Simulation summary

2H-MoTe2 (space group P63/mmc), Ba on Mo's site; HSE06 (remark: this charge state isn't settled); nearest-neighbour Ba–Te distance, charge state -3: 3.08 angstrom; displacement of Ba from the lattice site in charge state -3: 0.03 angstrom
amorphous In-Zn oxide (In:Zn = 2:1), O atom (bonded to 3 In and 1 Zn at 1.92 to 2.29 Å), defect-free, quenched sample 4; LAK on r2SCAN geometries (remark: such values missed their lab check; a learned potential made the glass); ¹⁷O quadrupolar coupling constant C_Q: 3.29 MHz
Se on S's site beside a vacancy of S across the layer in free-standing monolayer 2H-WS2; r2SCAN+rVV10; equilibrium charge state at midgap: 0.00 e
InGaZnO₄ in the amorphous phase, Ga atom (bonded to 4 O; 3.25 Å from the defect) at an O vacancy holding one H (charge -1; as H on metal; the missing O was bonded to 2 In, 1 Ga and 1 Zn; nearest metals In at 1.8 Å, Zn at 1.9 Å, Ga at 2.3 Å, In at 2.6 Å and Zn at 3.0 Å); LAK on r2SCAN geometries (remark: such values missed their lab check; a learned potential made the glass; it may ionize in a larger cell; metals trap two of the electrons, and in HSE06 such forms are almost never as stable as charge +1); ⁷¹Ga C_Q: 19.7 MHz
reaction MoO₂I₂(g) + SiH₂Cl₂(g) → MoO₂(SiHCl₂)I(g) + HI(g); transition-state theory with Eckart tunneling on ωB97M-V//ωB97X-D3(BJ) (remark: not checked against measurements); high-pressure-limit log₁₀(reaction efficiency per collision) at 100 °C: -27.8; high-pressure-limit log₁₀(reaction efficiency per collision) at 200 °C: -23.0; high-pressure-limit log₁₀(reaction efficiency per collision) at 300 °C: -19.9; high-pressure-limit log₁₀(reaction efficiency per collision) at 400 °C: -17.7
interstitial O near the interface of amorphous HfO2 on amorphous SiO2, 5.3 Å into the amorphous HfO2 from interface 1, bonded to 2 O at charge +2, bonded to 3 Hf at charge -2; HISS (remark: one site in one model; the defect moves or rebonds away from this site; not converged with the cell's size; the same calculation in HSE06 missed its lab check); (+2/0) charge transition level above the a-HfO₂ VBM: 1.69 eV; (0/-2) charge transition level above the a-HfO₂ VBM: 2.33 eV
otherwise clean AlN(11-20), reaction NH3(g) + C2H5* → NH2* + C2H6(g) (exchange with a surface group; the molecule's H atom bonds to the surface group's C atom, and the rest of the molecule stays on the surface) at a surface Al atom, a neighbouring N bears H, 1.07 nm² cell; transition-state theory on RPBE//r2SCAN+rVV10 (remark: not checked against measurements); log10 of the gas-surface reaction rate per available site (s⁻¹) at a reactant partial pressure of 1 Torr and 1100 °C: 2.2; log10 of the gas-surface reaction rate per available site (s⁻¹) at a reactant partial pressure of 1 Torr and 1350 °C: 2.4; log10 of the gas-surface reaction rate per available site (s⁻¹) at a reactant partial pressure of 1 Torr and 1600 °C: 2.5; log10(k/s⁻¹) from the adsorbed state at 1100 °C: 8.9; log10(k/s⁻¹) from the adsorbed state at 1350 °C: 9.6; log10(k/s⁻¹) from the adsorbed state at 1600 °C: 10.1
monoclinic HfO₂ (space group P2₁/c), pair made of Hf-site Y and Hf-site Ti, charge -1; r2SCAN (remark: such values missed their lab check); initial-state chemical shift of the oxygen 1s binding energy, referenced to the perfect lattice, for the atom with the higher value of 2 distinct kinds lying 4.1 Å from the centre of the defect: -0.27 eV